Calculated properties

SiF₃-N(SiH₃)₂ + H₂SO₄ reaction in water (Si–N bond breaking, silicon nitride cluster model), associative reaction path, 1 M etchant as a preformed complex, 3 added explicit waters by r²SCAN-D4/SMD//B3LYP-D4 (remark: this method missed its lab check; in ωB97M-V/SMD it lies below a neighboring minimum, so is no barrier from that side) → TS3 free energy referenced to the free reactants (H transfer, 25 °C) 33.7 kJ mol⁻¹
HI adsorbed on bare anatase TiO2(101), coverage 0.86 per nm², intact by RPBE-D3//r²SCAN+rVV10 (remark: not checked against measurements; at best metastable, as a reacted form is lower in r2SCAN+rVV10) → adsorption energy (negative if bound) -0.43 eV
CsTe2O6 (space group Fd-3m), r2SCAN structure by LAK + Boltzmann transport with a constant mean free path (remark: not checked against measurements; its Fermi surface is small, so slight doping could change this greatly) → transverse Lorentz-force magnetoresistance Δρ/ρ (mean over three axes, B × MFP = 100 T nm) 9.6 %, transverse Lorentz-force magnetoresistance Δρ/ρ (mean over three axes, B × MFP = 1000 T nm) 310 %, orbital Δρ/ρ (B ∥ I, three-axis average, Bℓ = 100 T nm) 1.1 %, orbital Δρ/ρ (B ∥ I, three-axis average, Bℓ = 1000 T nm) 10 %
B2 ScAg, geometry optimized at the r²SCAN level by r²SCAN with spin–orbit coupling + Boltzmann transport with a constant mean free path (remark: the same calculation in r2SCAN missed its lab check) → Hall carrier concentration nH at 295 K (from the magnitude of the mean RH) 12.5 ×10²² cm⁻³, 295 K Hall mobility per nm of MFP 0.501 cm² V⁻¹ s⁻¹
gaseous Fe(CO)4(PF3) by ωB97M-V//PBE0-D3(BJ) → ground-spin-state multiplicity 1
SrPtSn (space group Pnma, no. 62), structure optimized with r2SCAN, axes chosen so that c > a > b by r²SCAN with spin–orbit coupling → G/A (ballistic) across (001) 0.286 ×10¹⁵ S/m², G/A (ballistic) across (100) 0.241 ×10¹⁵ S/m², G/A (ballistic) across (010) 0.341 ×10¹⁵ S/m², G/A (ballistic) across (110) 0.319 ×10¹⁵ S/m², G/A (ballistic) across (101) 0.278 ×10¹⁵ S/m², G/A (ballistic) across (011) 0.341 ×10¹⁵ S/m²
bare copper(111), reaction RuO4 → RuO3* + O* at a full inhibitor layer of diethyl sulfide (bound by Et2S → C4H9S* + ½ H2; 2.7 per nm²), in-plane cell area 1.48 nm², pressure of the gas 10 Pa by transition-state theory on rev-vdW-DF2//r²SCAN+rVV10 (remark: not checked against measurements; from a constrained structure, not a true saddle; the inhibitors move aside, over an unknown barrier; the product can fall back, so it assumes a further step that takes 1 s; with estimated vibrations) → log10(r_net / s⁻¹) per site at 150 °C, competing reactions neglected -6.8, log10(r_net / s⁻¹) per site at 250 °C, competing reactions neglected -5.3, log10(r_net / s⁻¹) per site at 350 °C, competing reactions neglected -4.4
non-polar orthorhombic Hf₀.₅Zr₀.₅O₂ (space group Pbcn) co-doped with 12.5 cat.% Al and 12.5 cat.% Ta, fully relaxed, single Hf₁₂Zr₁₂Al₄Ta₄O₆₄ SQS by r²SCAN+rVV10 → ECN(Ta) 5.7, mean bond length around Ta 1.983 Å, ECN(O) 2.8, mean bond length around O 2.046 Å
the gas-phase dissociative ionization e⁻ + SnH3(vinyl) → SnH3 + C2H3⁺ + 2 e⁻ by CCSD(T)//ωB97X-D3(BJ) (remark: not checked against measurements) → reaction threshold energy from thermochemistry at 0 K 11.87 eV
RhAl (space group Pm-3m), free-standing 1.05 nm thick (110) film, 5 atomic layers, with 8 F atoms/nm² adsorbed in an ordered layer on the top face by RPBE on rescaled r²SCAN geometries (remark: not checked against measurements) → adsorption energy per F atom relative to ½ F₂ (negative = bound, no ZPE) -3.28 eV
wurtzite AlN with B on 16.7% of the cation sites, (0001) film at -3% biaxial strain, one quasi-random Al40B8N48 cell by DFT-PBEsol (remark: the same calculation in r2SCAN+rVV10 missed its lab check; linear only in small strains; functionals disagree widely) → electromechanical coupling factor kt² 1.6 %
HF/a-InGaZnO₄ (coverage 6.0 nm⁻², clean starting surface), 1.16 nm² supercell by r²SCAN+rVV10 (remark: a rebuilt layer, which a real surface needn't reach; from a provisional projection; one patch of a glass that a learned potential made) → avg. ICOHP (Ga–O back bonds, intact), before modification, surface Ga binding 1 added F -5.79 eV, bond-averaged ICOHP for intact back bonds from surface Ga with 1 added F to neighboring O, after modification -5.05 eV